Calculated properties

rev-vdW-DF2 run on C in-diffusion saddle point at the (101̄0)-oriented Ru surface, 1.4 C atoms/nm², between its most stable site up to 2.15 Å deep and that 2.15 to 4.3 Å deep finished: vibrational frequency of C in the fixed host (lower of two modes across the path) = 738 cm⁻¹, vibrational frequency of C in the fixed host (higher of two modes across the path) = 877 cm⁻¹
rev-vdW-DF2 run on subsurface interstitial C under the Rh(110) surface, 1.6 C atoms/nm², most stable site up to 2.15 Å deep finished: vibrational frequency of C in the fixed host (lowest of three modes) = 525 cm⁻¹, vibrational frequency of C in the fixed host (middle of three modes) = 535 cm⁻¹, vibrational frequency of C in the fixed host (highest of three modes) = 574 cm⁻¹
rev-vdW-DF2 run on subsurface interstitial C under the Si-terminated PtSi(011) surface, axes b < a < c, 1.3 C atoms/nm², most stable site 2.37 to 4.73 Å deep finished: vibrational frequency of C in the fixed host (lowest of three modes) = 562 cm⁻¹, vibrational frequency of C in the fixed host (middle of three modes) = 722 cm⁻¹, vibrational frequency of C in the fixed host (highest of three modes) = 729 cm⁻¹
rev-vdW-DF2 run on TS for C penetration into the Al/Sc-terminated Al₃Sc(111) surface, 1.1 C atoms/nm², between its most stable site up to 2.15 Å deep and that 2.15 to 4.3 Å deep finished: vibrational frequency of C in the fixed host (lower of two modes across the path) = 401 cm⁻¹, vibrational frequency of C in the fixed host (higher of two modes across the path) = 729 cm⁻¹
rev-vdW-DF2 run on subsurface C interstitial at the Al-terminated RuAl(100) surface, 1.4 C atoms/nm², most stable site up to 2.15 Å deep finished: vibrational frequency of C in the fixed host (lowest of three modes) = 599 cm⁻¹, vibrational frequency of C in the fixed host (middle of three modes) = 601 cm⁻¹, vibrational frequency of C in the fixed host (highest of three modes) = 640 cm⁻¹
rev-vdW-DF2 run on C adsorbed on Si-terminated CoSi₂(111), 2.0 C atoms/nm², most stable site finished: vibrational frequency of C in the fixed host (lowest of three modes) = 402 cm⁻¹, vibrational frequency of C in the fixed host (middle of three modes) = 481 cm⁻¹, vibrational frequency of C in the fixed host (highest of three modes) = 644 cm⁻¹
rev-vdW-DF2 run on C adsorbed on Si-terminated IrSi(011), axes b < a < c, 1.3 C atoms/nm², most stable site finished: vibrational frequency of C in the fixed host (lowest of three modes) = 294 cm⁻¹, vibrational frequency of C in the fixed host (middle of three modes) = 498 cm⁻¹, vibrational frequency of C in the fixed host (highest of three modes) = 769 cm⁻¹
rev-vdW-DF2 run on interstitial C atom beneath the Pd(100) surface, 1.6 C atoms/nm², most stable site up to 2.15 Å deep finished: vibrational frequency of C in the fixed host (lowest of three modes) = 467 cm⁻¹, vibrational frequency of C in the fixed host (middle of three modes) = 531 cm⁻¹, vibrational frequency of C in the fixed host (highest of three modes) = 532 cm⁻¹
rev-vdW-DF2 run on subsurface interstitial C in stepped Mo(321), 1.8 C atoms/nm², most stable site up to 2.15 Å deep finished: vibrational frequency of C in the fixed host (lowest of three modes) = 528 cm⁻¹, vibrational frequency of C in the fixed host (middle of three modes) = 549 cm⁻¹, vibrational frequency of C in the fixed host (highest of three modes) = 782 cm⁻¹
r²SCAN run on one carbon atom introduced into the amorphous TaN structure, in one cell, at the most stable site, with nearby atoms Ta 2.07, Ta 2.08, Ta 2.10, Ta 2.16, Ta 2.22 Å away (remark: a learned potential made the glass) finished: vibrational frequency of C in the fixed host (lowest of three modes) = 605 cm⁻¹, vibrational frequency of C in the fixed host (middle of three modes) = 733 cm⁻¹, vibrational frequency of C in the fixed host (highest of three modes) = 739 cm⁻¹
r²SCAN run on one carbon atom introduced into the amorphous Ta₄N₅ structure, in one cell, at the most stable site, with nearby atoms Ta 2.10, Ta 2.15, Ta 2.19, Ta 2.22, Ta 2.26 Å away (remark: a learned potential made the glass) finished: vibrational frequency of C in the fixed host (lowest of three modes) = 531 cm⁻¹, vibrational frequency of C in the fixed host (middle of three modes) = 599 cm⁻¹, vibrational frequency of C in the fixed host (highest of three modes) = 759 cm⁻¹
rev-vdW-DF2 run on TS for C penetration into the Al/Rh-terminated RhAl(110) surface, 1.3 C atoms/nm², between its most stable site up to 2.15 Å deep and that 2.15 to 4.3 Å deep finished: vibrational frequency of C in the fixed host (lower of two modes across the path) = 493 cm⁻¹, vibrational frequency of C in the fixed host (higher of two modes across the path) = 766 cm⁻¹